manganese aluminum [Pm$\bar{3}$m], substitutional arsenic impurity at the aluminum site (AsAl), 1 in every 16 substituted
functional: PBEsol
remark: doubtful
cell spin magnetic moment: 27.11 μ_B

Sr-Sn compound Sr$_2$Sn [Pnma], (001) surface plane, thickness t = 15.0 Å
functional: r2SCAN
surface energy γ: 0.57 J/m²

RbGaPH [P3m1]
functional: r2SCAN
conduction-band effective mass: 0.16 m_0

Sn$_2$GeSSe$_5$ [Cm]
functional: LDA
formation enthalpy: -0.29 eV atom⁻¹

Li-Zr-Pd-In compound LiZrPdIn [F$\bar{4}$3m], substitutional mercury impurity at the indium site (HgIn), 1 in every 8 substituted
functional: PBEsol
substitutional energy: 0.88 eV

Ta3NbP4 [Pmm2], neutral P vacancy (site 3 of 4), 32-atom cell, from the pure elements
functional: r2SCAN
formation energy: 4.54 eV

alpha-silver aluminum oxide, (10$\bar{1}$0) surface plane, thickness t = 6.7 Å
functional: TASK
workfunction: 5.23 eV

InAlNSb [P3m1]
functional: HSE06
density of states within about 0.4 eV of the Fermi energy: 0.149 states/eV per atom

Mg-In-Ga compound Mg$_6$InGa$_5$ [C2/m], neutral magnesium vacancy (VMg) (next to 6 Ga, 2 In and 4 Mg), supercell size: 24 atoms
functional: LDA
density of states within about 0.4 eV of the Fermi energy: 0.381 states/eV per atom

orthorhombic antimony(III) sulfide, substitutional tungsten impurity at the antimony site (WSb) (5-fold site), 1 in every 16 substituted
functional: r2SCAN
theoretical maximum gap around the Fermi energy: 0.474 eV
theoretical ε(lowest unoccupied) − ε(highest occupied): 0.384 eV
measured: undoped Sb2S3 (orthorhombic, Pnma): band gap = 1.7 eV (300 K)

Ir3RhIn4 [I4/mmm], (100) surface, 6.9 Å film
functional: r2SCAN
workfunction: 4.75 eV

Fe-Co-Pd-Ni compound Fe$_3$Co$_3$PdNi$_9$ [Pm], substitutional gold impurity at the cobalt site (AuCo) (next to 1 Co, 2 Fe, 7 Ni and 2 Pd), 1 in every 6 substituted
functional: r2SCAN+rVV10
density of states within about 0.4 eV of the Fermi energy: 0.782 states/eV per atom
spin polarization ratio near the Fermi energy: -65.93 %
cell spin magnetic moment: 40.4 μ_B
highest spin magnetic moment among all atomic sites: 3.147 μ_B

Ba-Pd-Bi compound Ba$_5$Pd$_2$Bi [Fmmm]
functional: HSE06
density of states within about 0.4 eV of the Fermi energy: 0.707 states/eV per atom

Mg-Ag-Cu compound MgAg$_2$Cu [Fm$\bar{3}$m], (110) surface plane, thickness t = 8.9 Å
functional: HSE06
remark: doubtful: it includes the strain energy of another functional's geometry
surface energy γ: 0.96 J/m²

lithium indium double tungstate [C2/c], substitutional nitrogen impurity at the oxygen site (NO) (site 4 of 4), 1 in every 32 substituted
functional: HSE06
theoretical maximum gap around the Fermi energy: 2.586 eV
theoretical ε(lowest unoccupied) − ε(highest occupied): 2.586 eV
cell spin magnetic moment: 1 μ_B
highest spin magnetic moment among all atomic sites: 0.664 μ_B

magnesium nickel phosphide MgNi$_6$P$_4$ [P$\bar{6}$m2]
functional: LDA
density of states within about 0.4 eV of the Fermi energy: 0.515 states/eV per atom

chalcopyrite CuBSe$_2$, (110) surface plane, thickness t = 9.3 Å
functional: WC
ionization potential (IP): 5.18 eV

Y3Ru2Au [P4/mmm], (110) surface, 4.8 Å film
functional: r2SCAN
mean distance to the closest neighbouring atom: 2.633 angstrom
separation of the film's two opposite outermost atomic planes: 2.972 angstrom
minimum distance between any two atoms: 2.548 angstrom

Mg-Hf-Ga compound Mg$_2$HfGa$_5$ [I4/mmm]
functional: r2SCAN+SOC
remark: doubtful: it includes the strain energy of another functional's geometry
formation enthalpy: -0.22 eV atom⁻¹

In3PAs2 [Imm2], (100) surface, 6.4 Å film
functional: PBEsol
surface energy γ: 0.63 J/m²

scandium(II) oxide [R$\bar{3}$m], (11$\bar{2}$0) surface plane, thickness t = 9.8 Å
functional: LDA
theoretical energy band gap: 0.00 eV

lead mercury telluride Pb$_7$HgTe$_8$ [Pmmm], substitutional selenium impurity at the tellurium site (SeTe) (site 1 of 5), 1 in every 16 substituted
functional: r2SCAN
substitutional energy: -0.25 eV

Ru-Pd-Ga-Al compound RuPdGaAl [F$\bar{4}$3m], substitutional nickel impurity at the aluminum site (NiAl), dopant: Ni, 25%
functional: r2SCAN
cell parameter a: 6.003 angstrom
average distance from the dopant site to its 8 nearest neighbors: 2.604 angstrom
relative change in volume per atom: -1.201 %

Ag$_2$HgSnS$_2$Se$_2$ [P1]
functional: PET-OMAD-S (machine-learned potential)
Hill-averaged shear modulus G$_H$: 12.96 GPa
VRH-averaged elastic modulus E: 35.79 GPa
highest zone-center phonon frequency of the computed cell: 328.3 cm-1
Poisson's ratio (Hill): 0.381
longitudinal sound speed in the polycrystalline material: 3.312 km/s
polycrystalline shear wave velocity: 1.451 km/s

Ta4WMo5 [P4/mmm], (110) surface, 9.0 Å film
functional: optPBE-vdW
workfunction: 4.71 eV

tetragonal WO3 [P4/ncc], (101) surface, 6.6 Å film
functional: LDA
E$_{vac}$ − E$_{CBM}$: 6.56 eV
measured: WO3 (P21/c): electron affinity = 6.4 eV

zirconium iridium platinum silicide Zr$_2$Ir$_3$PtSi$_4$ [P$\bar{4}$m2], neutral iridium on the zirconium site (IrZr), 40-atom host supercell, chemical potentials taken from the elemental phases
functional: vdW-DF2
remark: doubtful: it includes the strain energy of another functional's geometry
formation energy: 2.65 eV

Pb2O3 [Pnma], (001) surface, 11.7 Å film
functional: PBEsol
remark: doubtful: the cells may differ in a second way, such as a distortion that only some of them made, so their differences needn't come from the stated change
ionization potential (IP): 5.01 eV

TiMo4S8Se2 [Cm], sheet, 2 layers
functional: HSE06+D3(BJ)
remark: doubtful
workfunction: 5.90 eV

indium vanadium oxide In$_2$VO$_5$ [Cmcm], (001) surface plane, thickness t = 10.3 Å
functional: r2SCAN
ionization potential (IP): 5.14 eV

Au7Cu2 [P-62m]
functional: vdW-DF-cx
remark: doubtful: it includes the strain energy of another functional's geometry
formation enthalpy: 0.03 eV atom⁻¹

tungsten molybdenum telluride WMoTe$_4$ [Pmn2$_1$], atomically thin sheet, 1L
functional: r2SCAN+D3(BJ)
cleavage energy: 0.41 J/m²